{"formula": "the gas-phase reaction Al(NEtMe)3 → AlH(NEtMe)2 + MeN=CHMe", "xc": "PBE0-D3(BJ)", "size of the imaginary frequency along the reaction coordinate at the transition state [cm^-1]": 575, "R_TS(C-H) for bond breaking [Å]": 1.736, "R_TS(Al-N) for bond breaking [Å]": 1.960, "Al-H distance of the forming bond at the TS [Å]": 1.719}
{"formula": "the gas-phase reaction Al(CH3CH(CH2)CH3)2(CH3O) → Al(CH3CH(CH2)CH3)(CH3O)(CH3) + CH3CHCH2", "xc": "PBE0-D3(BJ)", "imaginary-mode wavenumber at the first-order saddle point, sign dropped [cm^-1]": 459, "transition-state C–C bond length for the bond being broken [Å]": 2.144, "r(Al···C) of the scissile bond in the transition structure [Å]": 2.023, "length of the forming Al-C bond in the transition state [Å]": 2.103}
{"formula": "the gas-phase reaction Ga(NEtMe)3 → GaH(NEtMe)2 + MeN=CHMe", "xc": "PBE0-D3(BJ)", "size of the imaginary frequency along the reaction coordinate at the transition state [cm^-1]": 665, "R_TS(C-H) for bond breaking [Å]": 1.665, "R_TS(Ga-N) for bond breaking [Å]": 2.045, "Ga-H distance of the forming bond at the TS [Å]": 1.712}
{"formula": "gas-phase reaction Sc(NMe2)3 + H2O → Sc(NMe2)2(OH) + HNMe2", "xc": "ωB97M-V", "size of the imaginary frequency along the reaction coordinate at the transition state [cm^-1]": 404, "R_TS(O-H) for bond breaking [Å]": 1.084, "R_TS(Sc-N) for bond breaking [Å]": 2.137, "N-H distance of the forming bond at the TS [Å]": 1.537, "Sc-O distance of the forming bond at the TS [Å]": 2.189}
{"formula": "gas-phase reaction Sr(iPr-amd)2 + H2O → Sr(OH)(iPr-amd) + HiPr-amd", "case": "iPr-amd: N,N'-diisopropylacetamidinato", "xc": "PBE0-D3(BJ)", "size of the imaginary frequency along the reaction coordinate at the transition state [cm^-1]": 722, "R_TS(O-H) for bond breaking [Å]": 1.185, "R_TS(Sr-N) for bond breaking [Å]": 2.828, "N-H distance of the forming bond at the TS [Å]": 1.314, "Sr-O distance of the forming bond at the TS [Å]": 2.402}
{"formula": "gas-phase reaction Mo(iPrCp)2H2 + NH3 → Mo(iPrCp)H2(NH2) + iPrCpH", "xc": "PBE0-D3(BJ)", "size of the imaginary frequency along the reaction coordinate at the transition state [cm^-1]": 1190, "R_TS(N-H) for bond breaking [Å]": 1.390, "R_TS(Mo-C) for bond breaking [Å]": 3.039, "C-H distance of the forming bond at the TS [Å]": 1.297, "Mo-N distance of the forming bond at the TS [Å]": 2.137}
{"formula": "gas-phase reaction InH2(OMe) → InH3 + HCHO", "xc": "PBE0-D3(BJ)", "size of the imaginary frequency along the reaction coordinate at the transition state [cm^-1]": 418, "R_TS(C-H) for bond breaking [Å]": 1.870, "R_TS(In-O) for bond breaking [Å]": 2.340, "In-H distance of the forming bond at the TS [Å]": 1.829}
{"formula": "gas-phase reaction Sn(NEtMe)4 + H2S → Sn(NEtMe)3(SH) + HNEtMe", "xc": "PBE0-D3(BJ)", "size of the imaginary frequency along the reaction coordinate at the transition state [cm^-1]": 708, "R_TS(S-H) for bond breaking [Å]": 1.601, "R_TS(Sn-N) for bond breaking [Å]": 2.109, "N-H distance of the forming bond at the TS [Å]": 1.335, "Sn-S distance of the forming bond at the TS [Å]": 4.130}
{"formula": "gas-phase reaction Zr(OiPr)4 → ZrH(OiPr)3 + Me2CO", "xc": "ωB97M-V", "size of the imaginary frequency along the reaction coordinate at the transition state [cm^-1]": 112, "R_TS(C-H) for bond breaking [Å]": 2.134, "R_TS(Zr-O) for bond breaking [Å]": 2.344, "Zr-H distance of the forming bond at the TS [Å]": 1.935}
{"formula": "gas-phase reaction MoF4 + NH3 → MoF3(NH2) + HF", "xc": "PBE0-D3(BJ)", "size of the imaginary frequency along the reaction coordinate at the transition state [cm^-1]": 71, "R_TS(N-H) for bond breaking [Å]": 1.706, "R_TS(Mo-F) for bond breaking [Å]": 3.057, "F-H distance of the forming bond at the TS [Å]": 0.954, "Mo-N distance of the forming bond at the TS [Å]": 1.975}
{"formula": "gas-phase reaction SiCl4 + HF → SiFCl3 + HCl", "xc": "PBE0-D3(BJ)", "size of the imaginary frequency along the reaction coordinate at the transition state [cm^-1]": 670, "R_TS(F-H) for bond breaking [Å]": 1.241, "R_TS(Si-Cl) for bond breaking [Å]": 2.387, "Cl-H distance of the forming bond at the TS [Å]": 1.454, "Si-F distance of the forming bond at the TS [Å]": 1.801}
{"formula": "gas-phase reaction In(OtBu) → In(OH) + Me2C=CH2", "xc": "PBE0-D3(BJ)", "size of the imaginary frequency along the reaction coordinate at the transition state [cm^-1]": 1823, "R_TS(C-H) for bond breaking [Å]": 1.459, "R_TS(O-C) for bond breaking [Å]": 1.799, "O-H distance of the forming bond at the TS [Å]": 1.189}
{"formula": "gas-phase reaction La(iPrCp)3 + H2O → La(iPrCp)2(OH) + iPrCpH", "xc": "PBE0-D3(BJ)", "size of the imaginary frequency along the reaction coordinate at the transition state [cm^-1]": 1006, "R_TS(O-H) for bond breaking [Å]": 1.373, "R_TS(La-C) for bond breaking [Å]": 3.092, "C-H distance of the forming bond at the TS [Å]": 1.300, "La-O distance of the forming bond at the TS [Å]": 2.352}
{"formula": "gas-phase reaction SiH3(OCH2CF3) → SiH2 + CF3CH2OH", "xc": "PBE0-D3(BJ)", "size of the imaginary frequency along the reaction coordinate at the transition state [cm^-1]": 1498, "R_TS(Si-H) for bond breaking [Å]": 1.635, "R_TS(Si-O) for bond breaking [Å]": 1.905, "O-H distance of the forming bond at the TS [Å]": 1.249}